Computed values

formula, space group, case, functional, remark, result
α-quartz O₂Si, "P3₂21, No. 154", "Ir-on-Si substitution, charge +1, atom: O with 1 Si at 1.69 Å and 1 Ir at 1.81 Å, 1.8 Å from the defect", PBEsol ΔSCF on r2SCAN geometries, such values missed their lab check, core-level O 1s binding-energy shift (relative to the perfect crystal) 1.38 eV
clean amorphous InGaZnO₄ surface, -, "O atom (bonded to N) of intact adsorbed N2O, surface coverage 0.86 nm⁻²", PBEsol ΔSCF on r2SCAN+rVV10 geometries, "not checked against measurements; one small patch, and a learned potential made the glass; less sure, as electrons probably drifted into a level that the hole pulls down", core-level O 1s binding-energy shift (relative to O bonded to N in gaseous N2O) -0.41 eV
amorphous In2O3, -, "O atom (neighbours In at 2.09 Å (which has 5 O), In at 2.18 Å (5 O), In at 2.29 Å (5 O), In at 2.45 Å (7 O); 2.47 Å from the defect) at an O vacancy holding one H (charge +1; as H on metal; the missing O was bonded to 3 In; nearest metals In at 1.6 Å, In at 2.2 Å, In at 2.4 Å, In at 3.1 Å and In at 3.8 Å)", HSE06 ΔSCF on r2SCAN geometries, "not checked against measurements; a learned potential made the glass; includes a lasting rearrangement of the glass; without the cell's charged background, about 0.2 eV higher per unit of positive charge", core-level O 1s binding-energy shift (relative to its element's mean in the defect-free film) 0.01 eV
pristine Ir(111), -, "O atom (in C4CrO4; bonded to C; O-C 1.15 Å; one of 3 alike) of reacted Cr(CO)6 (split into C4CrO4 (on Ir) and 2 × CO (on Ir)), surface coverage 0.98 nm⁻²", r2SCAN ΔSCF on r2SCAN+rVV10 geometries, not checked against measurements; other products may be lower, "core-level O 1s binding-energy shift (relative to O bonded to C in gaseous Cr(CO)6, after adding the adsorbate-free surface's work function) -2.63 eV; initial-state part of the O 1s shift (relative to O bonded to C in gaseous Cr(CO)6, after adding the adsorbate-free surface's work function) -0.19 eV; final-state (screening) part of the O 1s shift (relative to O bonded to C in gaseous Cr(CO)6, after adding the adsorbate-free surface's work function) -2.44 eV"
hydroxylated α-Al₂O₃(0001) (15.3 bridging OH/nm²), -, "O atom (in C12H27HfO3; bonded to C and Hf; accepting an H bond from O; O-C 1.42 Å, O-Hf 2.00 Å; one of 2 alike) of the adsorbed product of the step O-H* + Hf(OtBu)4 → O-Hf(OtBu)3* + tBuOH, surface coverage 0.73 nm⁻²", PBEsol ΔSCF on r2SCAN+rVV10 geometries, not checked against measurements; the product may have lower forms, core-level O 1s binding-energy shift (relative to O bonded to C and Hf in gaseous Hf(OtBu)4) -1.46 eV
SiO₂/Si(110) stack, -, O atom (bonded to 2 Si at 1.66 to 1.68 Å with an angle of 120°; 1.5 Å from the defect's centre; 0.3 Å into the Si from the interface) at a Si vacancy (charge 0; 1.0 Å into the Si from the interface) in a stack, r2SCAN ΔSCF on HSE06 geometries, atoms' shifts narrowly missed their lab check; one small model of the interface; atoms move off their sites, core-level O 1s binding-energy shift (relative to the same atom without the defect) 0.22 eV
"hydroxylated monoclinic HfO2(-111), with 2.3 terminal OH and 2.3 bridging OH per nm²", -, "O atom (bonded to C, and to Hf of the surface) of intact adsorbed acetic acid, coverage 0.76 per nm²", HSE06 ΔSCF on r2SCAN+rVV10 geometries, "not checked against measurements; at best metastable, as a reacted form is lower", core-level O 1s binding-energy shift (relative to O bonded to C in gaseous AcOH) -0.78 eV
clean (101̄0)-oriented AlN surface, -, "O atom (bonded to C, and to Al of the surface) of intact adsorbed HCOOH, surface coverage 1.08 nm⁻²", r2SCAN ΔSCF on r2SCAN+rVV10 geometries, "not checked against measurements; at best metastable, as a reacted form is lower", core-level O 1s binding-energy shift (relative to O bonded to C in gaseous HCOOH) -3.45 eV; initial-state part of the O 1s shift (relative to O bonded to C in gaseous HCOOH) -1.36 eV; final-state (screening) part of the O 1s shift (relative to O bonded to C in gaseous HCOOH) -2.09 eV
SiO₂/4H-SiC (polar faces), -, O atom (bonded to 2 Si at 1.59 to 1.61 Å with an angle of 153°; 4.7 Å into the amorphous SiO2 from the interface at the Si face (0001) of 4H-SiC) in a stack, HSE06 ΔSCF, atoms' shifts narrowly missed their lab check; one small model of the interface, core-level O 1s binding-energy shift (relative to the mean line inside the amorphous SiO2) -0.27 eV
"O-precovered Ru(0001) (0.25 ML, hcp sites, 2×2)", -, "O atom (bonded to H and C, and to Ru of the surface; donating an H bond to O) of intact adsorbed iPrOH, surface coverage 0.99 nm⁻²", PBEsol ΔSCF on r2SCAN+rVV10 geometries, not checked against measurements, "core-level O 1s binding-energy shift (relative to O bonded to H and C in gaseous iPrOH, after adding the adsorbate-free surface's work function) -0.30 eV"
amorphous In-Zn oxide (In:Zn = 1:5), -, "O atom (neighbours Zn at 1.99 Å (which has 4 O), Zn at 2.01 Å (3 O), Zn at 2.05 Å (4 O), In at 2.12 Å (5 O); 2.96 Å from the defect) at an O vacancy holding one H (charge -1; as H on metal; the missing O was bonded to 4 Zn; nearest metals Zn at 1.8 Å, Zn at 1.9 Å, Zn at 2.1 Å, Zn at 2.7 Å and Zn at 3.1 Å)", HSE06 ΔSCF on r2SCAN geometries, "not checked against measurements; a learned potential made the glass; it may ionize in a larger cell; metals trap two of the electrons, and in HSE06 such forms are almost never as stable as charge +1; without the cell's charged background, about 0.2 eV higher per unit of positive charge", core-level O 1s binding-energy shift (relative to its element's mean in the defect-free film) -0.13 eV
Hf0.5Zr0.5O2/SiO2 on Si(001), -, O atom (bonded to 2 Si at 1.62 Å with an angle of 146°; 2.5 Å into the amorphous SiO2 from the Si/SiO2 interface at the channel's upper face) in a stack, PBEsol ΔSCF on HSE06 geometries, atoms' shifts narrowly missed their lab check; one small model of the interface, core-level O 1s binding-energy shift (relative to the mean line inside the amorphous SiO2 on the channel's upper face) -0.03 eV; initial-state part of the O 1s shift (relative to the mean line inside the amorphous SiO2 on the channel's upper face) -0.04 eV; final-state (screening) part of the O 1s shift (relative to the mean line inside the amorphous SiO2 on the channel's upper face) 0.01 eV
4H-CSi, "P6₃mc, No. 186", "O interstitial complexed with a P-on-Si substitution, 4H polytype, charge -1, on the Si site with 4 C at 1.88 to 1.89 Å, atom: O with 1 P at 1.77 Å, 3 Si at 1.78 to 1.80 Å and 5 C at 2.27 to 2.32 Å, part of the defect", PBEsol ΔSCF on r2SCAN geometries, such values missed their lab check, core-level O 1s binding-energy shift (relative to O on C's site at charge +2) -3.67 eV
a-InGaZnO (In:Ga:Zn = 4:2:3), -, "O atom (neighbours Ga at 1.84 Å (which has 4 O), Ga at 1.86 Å (4 O), In at 2.12 Å (6 O)), no defects, quench #5", HSE06 ΔSCF on r2SCAN geometries, not checked against measurements; a learned potential made the glass, core-level O 1s binding-energy shift (relative to its element's mean in the defect-free film) 0.27 eV
clean (110)-oriented NiAl surface, -, "O atom (bonded to C; O-C 1.15 Å; one of 2 alike) of intact adsorbed Co(CO)3(NO), surface coverage 1.08 nm⁻²", RPBE ΔSCF on r2SCAN+rVV10 geometries, not checked against measurements, "core-level O 1s binding-energy shift (relative to O bonded to C in gaseous Co(CO)3(NO), after adding the adsorbate-free surface's work function) -2.85 eV"
monoclinic HfO2(001) on amorphous SiO2, -, O atom (bonded to 1 Si at 1.59 Å and 1 Hf at 1.99 Å with an angle of 130°; bonded to the added Hf; 1.9 Å into the amorphous SiO2 from the interface) at interstitial Hf (charge +4; 1.4 Å into the amorphous SiO2 from the interface) in a stack, r2SCAN ΔSCF on HSE06 geometries, atoms' shifts narrowly missed their lab check; one small model of the interface; includes a wider rearrangement of the stack; atoms move off their sites, core-level O 1s binding-energy shift (relative to the same atom without the defect) 0.33 eV